Computed values

crystal; space group; case; functional; remark; result
gas-phase reaction MoCp(CO)2(NO) → MoCp(CO)2 + NO; -; -; a collision-limit estimate on ωB97M-V//PBE0-D3(BJ) with Lindemann falloff; "not checked against measurements; unsure, as CCSD(T) disagrees; a ground state's spin is unsure"; log10(k_max / s⁻¹) at 300 °C in 100 Pa N₂, with k_max an upper bound on the rate constant -8.6
CF₂ on a distorted clean cubic TaN(100) surface; -; 0.65 intact molecules per nm²; rev-vdW-DF2; "the same calculation in r2SCAN+rVV10 missed its lab check; the thin slab distorts; the surface is metastable, as it has a lower form; at best metastable, as a reacted form is lower in r2SCAN+rVV10"; energy of adsorption, negative when adsorption is favorable -2.26 eV
pristine RuAl (110) facet; -; "O atom (bonded to C, and to Al of the surface; accepting an H bond from O) of intact adsorbed acetylacetone (enol), adsorbed at an areal density of 1.00/nm²"; r²SCAN ΔSCF on r²SCAN+rVV10 geometries; not checked against measurements; "core-level O 1s binding-energy shift (relative to O bonded to C in gaseous Hacac, after adding the adsorbate-free surface's work function) -1.52 eV; initial-state part of the O 1s shift (relative to O bonded to C in gaseous Hacac, after adding the adsorbate-free surface's work function) 1.08 eV; final-state (screening) part of the O 1s shift (relative to O bonded to C in gaseous Hacac, after adding the adsorbate-free surface's work function) -2.60 eV"
amorphous In-Zn mixed oxide with a molar In-to-Zn ratio of 1:5; -; "Zn atom (neighbours O at 1.90, 2.01, 2.02 and 2.11 Å; nearest metal Zn at 2.79 Å), quenched, defect-free, sample ID 1"; r²SCAN ΔSCF; "not checked against measurements; a learned potential made the glass"; Zn 2p XPS binding energy shift vs. the mean over Zn atoms in the defect-free film 0.25 eV
amorphous In-Zn mixed oxide with a molar In-to-Zn ratio of 1:3; -; "Zn atom (neighbours O at 2.00, 2.05, 2.05 and 2.06 Å; nearest metal Zn at 2.59 Å; 2.32 Å from the defect) at an O vacancy (charge +1; the missing O was bonded to 2 In and 2 Zn; nearest metals Zn at 1.8 Å, Zn at 2.3 Å, In at 2.4 Å, In at 2.6 Å and Zn at 2.8 Å)"; HSE06 on r²SCAN geometries; "not checked against measurements; a learned potential made the glass; it may ionize in a larger cell; the isotropic part lacks core polarization; this form is never the stable one in HSE06"; "isotropic value of the ⁶⁷Zn hyperfine A tensor 100 MHz; ⁶⁷Zn hyperfine coupling Axx (smallest-magnitude principal value) 92.0 MHz; principal ⁶⁷Zn hyperfine coupling constant of intermediate magnitude 97.0 MHz; zinc-67 principal hyperfine parameter A of largest magnitude 110 MHz"
amorphous indium gallium zinc oxide (In:Ga:Zn = 5:1:6 in atomic ratio) with interstitial hydrogen; -; total charge -1, hydroxyl O with neighbours Zn (2.11 Å) and In (2.15 Å), 2.08 Å between H and the next O; r2SCAN meta-GGA; "a learned potential made the glass; this method's wavenumbers just missed their lab check"; "harmonic O–H stretch wavenumber 3670 cm-1; interatomic distance of the O–H bond 0.968 angstrom; Bader charge on H 0.58 e"
tantalum (Ta); Im-3m; free-standing [100] NW (diameter 0.65 nm), 6 atoms per unit cell; RPBE on rescaled r²SCAN geometries; this method missed its lab check on elements' work functions; work function 3.57 eV
InAs (F-43m) with Si on 1.56% of the As sites (2.8×10²⁰ cm⁻³); -; periodic array of neutral dopants, at the undoped r2SCAN+rVV10 lattice, no spin-orbit coupling; r2SCAN meta-GGA; the same calculation in HSE06 missed its lab check; calculated doping-induced band gap change between the host-like band edges -0.010 eV